r2SCAN meta-GGA run on HfZr3Cu4 (space group Cm, No. 8) finished: calculated band gap = 0.00 eV
r2SCAN meta-GGA run on NbNi15Si4 (space group P4/mmm, No. 123) finished: mean Bader basin volume (Nb) = 11.7 Å³, mean Bader basin volume (Ni) = 10.6 Å³, mean Bader basin volume (Si) = 11.0 Å³
HSE06 hybrid DFT run on Mn3Fe2W(PO4)6 (space group P1, No. 1) finished: calculated band gap = 1.62 eV
r2SCAN meta-GGA run on Sr3PdPt8 (space group R-3m) finished: volume = 19.3 Å³/atom
r2SCAN meta-GGA run on Mg4In2Sn3 (space group P-1, No. 2) finished: electrons per atom (filled shells, Sn 5p) = 3.1, band centre from the Fermi level (filled shells, Sn 5p) = -3.06 eV
r2SCAN meta-GGA run on Zr2Ti3Ni2 (space group C2/m, No. 12) finished: elastic constant (C11) = 214 GPa, elastic constant (C12) = 114 GPa, elastic constant (C13) = 87.7 GPa, elastic constant (C22) = 150 GPa, elastic constant (C23) = 115 GPa, elastic constant (C33) = 183 GPa
r2SCAN meta-GGA run on Ba2LaVO6 (space group Fm-3m, No. 225) finished: r2SCAN gap without the coupling = 1.88 eV
r2SCAN meta-GGA run on Zr6Os7Al16 (space group Fm-3m) finished: nearest neighbours (Os–Al) = 2.52 Å, nearest neighbours (Zr–Al) = 2.92 Å
r2SCAN meta-GGA run on Pa2FePt3Si4 (space group P-4m2) finished: field gradient Vzz (Fe) = -2.30 ×10²¹ V/m², field gradient's asymmetry (Fe) = 0.00
r2SCAN meta-GGA run on Ba4Ta2O9 (space group C2/c, No. 15) finished: formation energy = -3.21 eV/atom
r2SCAN meta-GGA run on Cu8Ga2Si (space group C2/m, No. 12) finished: states at the Fermi level per eV per atom of its element (Cu 3d) = 0.092, states at the Fermi level per eV per atom of its element (Ga 4s) = 0.063, states at the Fermi level per eV per atom of its element (Ga 4p) = 0.36, states at the Fermi level per eV per atom of its element (Si 3p) = 0.46
r²SCAN+rVV10 run on ErSCl (space group Pmmn, No. 59) finished: field gradient Vzz (S) = 0.92 ×10²¹ V/m², field gradient's asymmetry (S) = 0.86, quadrupole coupling size (S) = 1.54 MHz, highest NQR line (S) = 0.859 MHz, field gradient Vzz (Cl) = -3.77 ×10²¹ V/m², field gradient's asymmetry (Cl) = 0.63